TiN(001)/a-HfO₂/TiN(001) (+5.2 O/nm²), Ti atom (bonded to 5 O at 1.87 to 2.16 Å and 1 N at 2.04 Å; 3.2 Å from the defect's centre; 2.0 Å into the amorphous HfO2 from the electrode's outer plane) at Al on N's site (0.7 Å outside the electrode's outer plane) in a stack
functional: r2SCAN ΔSCF
remark: atoms' shifts narrowly missed their lab check; one small model of the interface; the stack has a lower, rebuilt form; includes a wider rearrangement of the stack; atoms move off their sites; a final state screened by an electron from the metal, up to 1 eV under the poorly screened one
Ti 2p chemical shift relative to the same atom in the absence of the defect: 0.14 eV